MACE-MPA-0 (machine-learned potential) gives a neutral Al-on-Ni antisite (site 1 of 2) in Co2Ni3Al5 (Cmmm, no. 65) (vs. pure elements, 40 atoms/cell) a defect formation energy of 1.73 eV. SevenNet-l3i5 (machine-learned potential) gives a neutral Cu interstitial in CdO (Fm-3m) (32-atom cell, O-rich) a defect formation energy of 2.77 eV.